Computed values

crystal, symmetry, system, functional, remark, defect formation energy [eV]
inverse spinel magnesium gallate, Imma, "V_O^0 center (next to 3 Ga and 1 Mg), 28-atom supercell, elemental reference states", r²SCAN, -, 5.4
In5PAs2Sb2, Cm, "V_As^0 center (site 2 of 2), 30-atom supercell, elemental reference states", GGA-PBEsol, -, 2.1
In3GaPAs3, R3m, "In_P^0 center, 32-atom supercell, elemental reference states", GGA-PBE, -, 1.6
Al4Te2SeS, P3m1, "V_Al^0 center (site 1 of 4), 32-atom supercell, elemental reference states", PBE+D3(BJ), -, 1.4
Ta-Nb-Ru compound TaNb2Ru9, P4/mmm, "V_Ru^0 center (site 3 of 4), 24-atom supercell, elemental reference states", revPBE, doubtful: it includes the strain energy of another functional's geometry, 2.4
TiGeO4, I41/a, "neutral Ti-on-Ge antisite, 24-atom cell, from the pure elements", SevenNet-0+D3(BJ) (machine-learned potential), -, -4.1
MgCdTe2 (magnesium cadmium telluride), R3m, "V_Te^0 center (next to 1 Cd and 3 Mg), 28-atom supercell, elemental reference states", PW91, doubtful: it includes the strain energy of another functional's geometry, 2.7
Sn3Ge3N8, Pm, "V_N^0 center (site 5 of 8), 28-atom supercell, elemental reference states", GGA-PBE, -, 1.9
SnSiGe2, Pmm2, "neutral Si vacancy, 32-atom cell, from the pure elements", GGA-PBEsol, doubtful, 1.8
TaSnS4, P-3m1, "neutral Sn vacancy, 24-atom cell, from the pure elements", DFT-LDA, doubtful: it includes the strain energy of another functional's geometry, 5.1
Y-Pt-Ga compound YPtGa3, I-4m2, "V_Ga^0 center (4-fold site), 25-atom supercell, elemental reference states", DFT-LDA, doubtful: it includes the strain energy of another functional's geometry, 0.8
cadmium diarsenide (CdAs2), I4122, "Cd_As^0 center, in the arsenic-rich limit, using a cell of 24 atoms", r²SCAN, -, 2.4
K3Na3B2S6, P-1, "V_S^0 center (site 2 of 3), 28-atom supercell, elemental reference states", PET-OMat-S (machine-learned potential), -, 3.8
YScTa2O8, P2, "neutral O interstitial, 24-atom cell, from the pure elements", MACE-MPA-0 (machine-learned potential), -, 1.4
In2GaN3 (indium gallium nitride), P3m1, "H_i^0 center, 36-atom supercell, elemental reference states", r²SCAN, doubtful: it includes the strain energy of another functional's geometry, 1.4
Ti2Pt3Se10 (titanium platinum selenide), P-3m1, "V_Se^0 center (site 1 of 5), 45-atom supercell, elemental reference states", PBE+D3(BJ), -, 2.3
TaNbCN, R3m, "Ta_Nb^0 center, 28-atom supercell, elemental reference states", r²SCAN, -, 0.1
Li2CdZnP2 (lithium cadmium zinc phosphide), R3m, "V_Zn^0 center, 24-atom supercell, elemental reference states", GGA-PBE, doubtful, 2.3
SnSiO4, P21, "neutral O interstitial, 24-atom cell, from the pure elements", GGA-PBE, -, 1.3
Ga2Al3As3Sb2, Cm, "V_Sb^0 center (next to 4 Al), 30-atom supercell, elemental reference states", PBE+D3(BJ), doubtful: it includes the strain energy of another functional's geometry, 2.8
HfZr3O8, P-4m2, "neutral O vacancy (site 2 of 4), 48-atom cell, from the pure elements", MACE-MPA-0 (machine-learned potential), -, 4.8
gamma-brass Au5Cd8, -, "Cd_Au^0 center (13-fold site), in the gold-rich limit, using a cell of 26 atoms", r2SCAN+D3(BJ), doubtful: it includes the strain energy of another functional's geometry, 0.3
6H-silicon carbide, -, "V_C^0 center (site 3 of 3), in the carbon-rich limit, using a cell of 48 atoms", DFT-LDA, doubtful: it includes the strain energy of another functional's geometry, 3.9
In2Ga3AlP6, P1, "neutral In vacancy (site 2 of 2), 24-atom cell, from the pure elements", GGA-PBE, doubtful, 3.8
NbMo3S5Se3, P3m1, "V_Se^0 center (site 1 of 3), 36-atom supercell, elemental reference states", SCAN, doubtful: it includes the strain energy of another functional's geometry, 2.7
GaAlN2, C222, "neutral Al vacancy, under -1.5% of biaxial strain in the (110) plane ({100} on the underlying cubic axes), 32-atom cell, from the pure elements", GGA-PBEsol, -, 9.4
WMo2VS8 (tungsten molybdenum vanadium sulfide), Cm, "W_Mo^0 center (site 1 of 2), 24-atom supercell, elemental reference states", SevenNet-l3i5 (machine-learned potential), doubtful: it includes the strain energy of another functional's geometry, 0.1
Sn2GeSiO8, C2, "neutral O vacancy (next to 1 Ge), 24-atom cell, from the pure elements", GGA-PBEsol, doubtful: it relaxed to a cell whose proportions differ from the given one's by over 8%, 3.5
Ag-Pd compound Ag3Pd, Pm-3m, "V_Pd^0 center, in the silver-rich limit, using a cell of 32 atoms", PET-OMAD-S (machine-learned potential), -, 1.0
MoSi2C3, P3m1, "V_Si^0 center (site 2 of 2), 24-atom supercell, elemental reference states", GGA-PBE, -, 4.7
tin carbide (SnC), P63mc, "V_C^0 center (site 2 of 2), in the carbon-rich limit, using a cell of 32 atoms", GGA-PBEsol, doubtful: it includes the strain energy of another functional's geometry, 0.3
ZrSiO, P4/nmm, "V_Zr^0 center, 24-atom supercell, elemental reference states", LAK, doubtful: it includes the strain energy of another functional's geometry, 3.1